Task: estimate the B3LYP-D4/C-PCM result for the intermediate in the aqueous cleavage of the In-Sb bond of In(OH)2(H2O)-SbH2 (a cluster model of InSb) by water (3 further explicit waters, in pure water, hydrolysis; at this point: with the bond whole and no new group other than water on the metal).
Answer: In-Sb distance (bond to the leaving group) 3.115 Å

Task: estimate the PBEsol ΔSCF on r²SCAN+rVV10 geometries result for a surface Hf atom (bonded to 4 O and 2 F, and to Cl of the adsorbate; 1.0 Å below the adsorbate-free surface's top heavy atom) beside intact adsorbed MoO2Cl2 on fluorinated monoclinic HfO2(001) with 7.6 × 10¹⁴ bridging F atoms/cm² (adsorbed at a surface density of 0.95 × 10¹⁴ per cm²) (remark: its lab check passed, but had no case like this; one of several forms of this termination; the surface is metastable, as it has a lower form; partly dissociated, with a bond stretched by over 18%; its calibration, in a metal, may not carry over; less sure for a transition metal in a compound).
Answer: core-level Hf 4f7/2 binding energy (from the vacuum level of the adsorbate-free surface, calibrated to one measured line) 22.71 eV

Task: estimate the CCSD(T)//ωB97X-D3(BJ) result for the gas-phase dissociative electron attachment e⁻ + HfCl3(SMe) → HfCl3 + SMe⁻ (remark: not checked against measurements).
Answer: thermochemical threshold energy at 0 K 2.07 eV

Task: estimate the r²SCAN+rVV10//rev-vdW-DF2 result for bond cleavage in Ta(NH2)Cl2* yielding Ta(NH)Cl2* + H* on ε-TaN(10-11) terminated by N atoms (remark: this method puts whole depositions too far uphill).
Answer: reaction energy (each species adsorbed separately) -1.46 eV

Task: estimate the r²SCAN ΔSCF on r²SCAN+rVV10 geometries result for an N atom (in C6H19AlN3; bonded to 2 C and Al, and to Al of the surface) of reacted Al(NMe2)3 (turned into C6H19AlN3 (with H from the slab, on Al and O)) on non-crystalline Al2O3 carrying 7.2 OH per nm² of surface (adsorbed at a surface density of 0.90 × 10¹⁴ per cm²) (remark: its lab check passed, but had no case like this; one small patch, and a learned potential made the glass; the surface is metastable, as it has a lower form; other products may be lower).
Answer: core-level N 1s binding energy (from the vacuum level of the adsorbate-free surface, calibrated to one measured line) 404.14 eV

Task: estimate the CCSD(T)//ωB97X-D3(BJ) result for the gas-phase ion-pair formation e⁻ + HfCl(OEt) → HfCl⁺ + OEt⁻ + e⁻ (remark: not checked against measurements; the spin-orbit correction may lower a closed shell slightly too much).
Answer: thermochemical threshold energy at 0 K 10.88 eV

Q: What does RPBE//rev-vdW-DF2 give for the bond scission of adsorbed CH3C(CH2)N that gives CH3C(CH)N* and H* on tungsten (110) (remark: not checked against measurements)?
A: The reaction energy (each species adsorbed separately) is -0.55 eV.

Q: What does PBEsol + Landauer transport give for Ag at the Σ9 (221)[1-10] symmetric tilt grain boundary in fcc Cu (substituting for Cu, 1.3 solute atoms per nm²) (remark: the same calculation in r2SCAN missed its lab check on pure metals' clean boundaries)?
A: The specific resistance added to the clean boundary's is 0.006 fΩ m², the specific resistance is 0.251 fΩ m², the mean electron reflection probability is 22.3 % and the Landauer conductance per area is 0.8858 ×10¹⁵ S/m².

Q: What does r²SCAN-D4//ωB97X-D3(BJ) give for the electron-impact fragmentation of SnCl3Br gas into the cation SnCl2Br⁺ and the atomic anion Cl⁻ (remark: not checked against measurements)?
A: The thermochemical threshold energy at 0 K is 8.48 eV.

Task: estimate the rev-vdW-DF2 result for the decomposition of chemisorbed or physisorbed HCN to surface-bound CH and N on Al/Ir-terminated IrAl(110) (remark: this method missed its lab check).
Answer: activation barrier from the adsorbed reactant 1.39 eV and energy of the transition state relative to the gas-phase reactant 0.14 eV

Q: What does r²SCAN+rVV10 give for one H2 molecule in porous organosilicate glass (SiCOH) with two methyl groups to three Si (modelled as Si27C18O45H54) (at one cell's bottleneck, centred 2.85 Å from the nearest atom of the undisturbed glass, closest contact H to H 2.73 Å, at the transition state) (remark: the glass is a bond-switching model; the gas only turns or shifts at the saddle; a lower path may be missing; the top is approximate, as no saddle converged)?
A: The Bader charge of the molecule is 0.00 e, the bond length in the molecule is 0.744 Å, the largest displacement of an atom of the glass is 0.06 Å and the strain energy of the glass is 0.00 eV.

Task: estimate the PBE0-D3(BJ)//ωB97X-D3(BJ) result for the gas-phase dissociative ionization e⁻ + ZrOBr2 → ZrOBr + Br⁺ + 2 e⁻ (remark: not checked against measurements).
Answer: thermochemical threshold energy at 0 K 16.12 eV